Calculated properties

Compound	System	Theory	Remark	Result
W(110) with one threefold-site O atom per two top-layer W atoms (2×1 periodicity)	S atom (in C2H5S; bonded to C, and to 3 W of the surface) of reacted EtSH (split into C2H5S (on W) and H (on W)), coverage = 0.88/nm2	r2SCAN on r2SCAN+rVV10 geometries	other products may be lower	Bader atomic charge q(S) in the electronic ground state -0.54 e; Q_Bader of S (final state, incl. core-hole charge) -0.44 e; number of electrons gained by the adsorbate on core-hole formation from Bader analysis, which overestimates the charge transfer 0.76
gaseous FeBr2(CO)4	name: dibromotetracarbonyliron	binary-encounter-Bethe (BEB) theory on G0W0 levels//ωB97X-D3(BJ)	not checked against measurements	Maxwellian-averaged ionization rate coefficient at an electron temperature of 2 eV 7.5e-16 m³/s; Maxwellian-averaged ionization rate coefficient at an electron temperature of 3 eV 5.4e-15 m³/s; Maxwellian-averaged ionization rate coefficient at an electron temperature of 5 eV 3.2e-14 m³/s; Maxwellian-averaged ionization rate coefficient at an electron temperature of 10 eV 1.6e-13 m³/s